Calculated properties

Task: estimate the DFT (PBE) result for Ir2RhCo9 (space group P-62m).
Answer: volume 12.0 Å³ per atom

Task: estimate the DFT (PBEsol) result for Ga2AsCl (space group Pmn21).
Answer: formation energy -0.29 eV atom⁻¹

Task: estimate the DFT (PBEsol) result for the PdAu (10-10) surface (space group R-3m) (4.9-Å-thick slab) (remark: doubtful).
Answer: density of electronic states g(E) within roughly 0.2 eV on either side of the Fermi level 1.009 states/eV per atom

In the lab, GaAs (phase not stated) shows an ionisation energy of 5.47 eV (photothreshold).
Q: What does WC give for the wurtzite GaAs (11-20) surface (4.0-Å-thick slab)?
A: The ionization potential is 5.47 eV.

Task: estimate the DFT-LDA result for a selenium-on-nitrogen substitution (Se_N) (next to 6 Ti) in Hf2Ti3N5 (space group Immm) (10% Se doping).
Answer: density of electronic states g(E) within roughly 0.4 eV on either side of the Fermi level 0.378 states/eV per atom

Q: What does PET-OMat-S (machine-learned potential) give for Cs2PbSnI6 (space group P4/mmm)?
A: The formation energy is -1.10 eV atom⁻¹.

Q: What does SevenNet-0+D3(BJ) (machine-learned potential) give for InSb3SeTe5 (space group Pm)?
A: The lowest Γ-point phonon frequency excluding acoustic modes (imaginary reported as negative) is 36.02 cm^-1.

Q: What does DFT (PBEsol) give for a neutral vacancy on the copper sublattice (V_Cu) in YCu2 (space group Imma) (24-atom supercell)?
A: The average outward breathing displacement of the defect's nearest neighbours is 0.001 Å and the largest displacement magnitude among host-lattice atoms is 0.086 Å.